DFT results

| crystal | space group | case | measured | method | remark | result |
|---|---|---|---|---|---|---|
| VS2O8 | R3 | neutral Li interstitial, 33-atom cell | - | HSE06 | - | calculated HOMO-LUMO gap 0.978 eV; total spin magnetic moment of the cell 4 Bohr magnetons; maximum atom-resolved spin moment 1.515 Bohr magnetons |
| Sc3InN4 | C2/m | (010) surface, 4.9 Å film | - | PBE | - | work function Φ 3.93 eV |
| cubic perovskite KBiO3 | Pm-3m | - | - | PBE+D3(BJ) | - | near-Fermi-level density of states (DOS, window half-width ≈ 0.4 eV) 0.357 states/eV per atom; arithmetic mean of the Voigt and Reuss shear moduli 66.48 GPa; VRH Young's modulus 157.8 GPa; single-crystal elastic constant C11 224.7 GPa; single-crystal elastic constant C12 13.44 GPa; single-crystal elastic constant C44 48.32 GPa |
| Cd2P3Cl | C2/c, no. 15 | (001) surface, 3.8 Å film | - | PBE | - | average distance from each atom to its closest neighbor 2.370 Å; slab thickness between the outermost nuclei 2.354 Å; shortest interatomic distance 2.189 Å |
| Ge3TiO8 | C2/m, no. 12 | bismuth on the germanium site (BiGe) (site 1 of 2), 11.1% Bi | - | BLYP | doubtful | total spin magnetic moment of the cell 0.333 Bohr magnetons; maximum atom-resolved spin moment 0.063 Bohr magnetons |
| SrZrTe6 | Amm2, no. 38 | freestanding sheet, 1 layer | - | LDA | doubtful | work function Φ 4.56 eV |
| HfZrN2Cl2 | C2/m | sheet, 2 layers | - | rev-vdW-DF2 | - | valence band maximum below the vacuum level 6.82 eV |
| InBiTaSbO8 | Cm | - | - | PBE | doubtful: it includes the strain energy of another functional's geometry | Bi2TaSbO8–In2TaSbO8 mixing energy (Cm endmembers as reference) 16.41 meV per atom |
| ordered Mg0.5Zn0.5O | R-3m, no. 166 | (10-10) surface, 4.3 Å film | - | r2SCAN | - | valence band maximum below the vacuum level 4.14 eV |
| La4Se3O4 | Amm2 | neutral Se vacancy (5-fold site), 33-atom cell, from the pure elements | - | optB86b-vdW | doubtful: it includes the strain energy of another functional's geometry | formation energy 0.83 eV |
| ordered Sn0.25Ge0.625Si0.125 | R3m, no. 160 | bismuth on the tin site (BiSn) (next to 4 Ge), 25% Bi | - | r2SCAN | - | unit-cell parameter a 4.162 Å; cell parameter along the c axis 41.87 Å; ⟨d_NN⟩ (dopant site, 4-fold coordination) 2.810 Å; lattice volume change on a per-atom basis 2.976 % |
| diarsenic tritelluride (As2Te3) | C2/m, no. 12 | freestanding sheet, 3 layers | bulk As2Te3 (C2/m): band gap 1.0 eV (298 K) | HSE06@PBE | - | calculated smallest direct gap 0.868 eV |